First-principles data

Calculations on substitutional Sn on Si site 3 (5 Ti and 2 Si neighbors) in the film of the amorphous Ti₀.₅₀Si₀.₅₀/Si contact (sample 23) with r2SCAN (VASP, relaxed, force limit: 0.01) yield a segregation energy relative to the bulk of -0.429 eV, a ΔΦ_Bn of -0.0486 eV and a V_doped − V_undoped of 4.21 Å^3.
With r2SCAN (our DFT code, unrelaxed), we obtain for gallium replacing silicon at site 1 (surrounded by 1 Ge and 3 Si) in atomic layer 1 of sample 3 of an amorphous Ti₀.₃₃(Si,Ge)0.67 contact on Si₀.₅Ge₀.₅ a segregation energy relative to the bulk of -0.159 eV and a ΔΦ_Bn of 0.436 eV.
Calculations on S for Si in plane 1 (site 3, with 2 Ti, 1 Ge and 2 Si as neighbours) at a contact of amorphous Ti0.50(Si,Ge)0.50 on Si0.5Ge0.5, sample 3 with PET-MAD (a learned potential, unrelaxed) yield a segregation energy relative to the bulk of -1.77 eV.
With r2SCAN (VASP, relaxed), we obtain for substitutional Se on Si site 13 (6 Ti and 1 Si neighbors) in the film of the amorphous Ti₀.₅₀Si₀.₅₀/Si contact (sample 8) a segregation energy relative to the bulk of -2.03 eV, a ΔΦ_Bn of 0.0342 eV and a V_doped − V_undoped of 3.34 Å^3.
Calculations on boron replacing silicon at site 4 (surrounded by 1 Ti and 4 Si) in atomic plane 2 of sample 15 of an amorphous Ti₀.₅₀Si₀.₅₀ contact on silicon with HSE06 + SOC yield a segregation energy relative to the bulk of -0.534 eV and a ΔΦ_Bn of 0.249 eV.
Calculations on Ga for Si in plane 2 (site 2, with 1 Ti and 4 Si as neighbours) at a contact of amorphous Ti0.50Si0.50 on Si, sample 7 with r2SCAN (VASP, unrelaxed) yield a segregation energy relative to the bulk of -0.75 eV and a ΔΦ_Bn of 0.207 eV.
Calculations on antimony replacing silicon at site 1 (surrounded by 3 Ti and 3 Si) in atomic plane 1 of sample 7 of an amorphous Ti₀.₅₀Si₀.₅₀ contact on silicon with r2SCAN (VASP, relaxed) yield a segregation energy relative to the bulk of -1.38 eV, a ΔΦ_Bn of -0.123 eV and a V_doped − V_undoped of 10.7 Å^3.
Calculations on a-Ti₀.₃₃Si₀.₆₇/Si (contact sample 1, dopant: P_Si, plane 5, site 2, NN: 4 Si) with r2SCAN (VASP, relaxed) yield a segregation energy relative to the bulk of -0.343 eV, a ΔΦ_Bn of -0.987 eV and a V_doped − V_undoped of -0.876 Å^3.